Calculated properties

formula & case & theory & remark & XPS chemical shift of Ru 3d5/2 from the substrate component [eV] & initial-state component of the Ru 3d5/2 binding energy shift with respect to the substrate line [eV] & core-hole screening contribution to the Ru 3d5/2 BE shift relative to the substrate signal [eV] \\
\hline
bare RuAl(110) & surface Ru atom (bonded to H, 6 Al and 4 Ru, and to C of the adsorbate; 0.1 Å above the adsorbate-free surface's top heavy atom; one of 2 alike) beside intact adsorbed (2,4-dimethylpentadienyl)(ethylcyclopentadienyl)ruthenium, coverage 1.00 per nm² & r2SCAN ΔSCF on r2SCAN+rVV10 geometries & its lab check passed, but had no case like this; partly dissociated, with a bond stretched by over 18% & 0.12 & 0.16 & -0.04 \\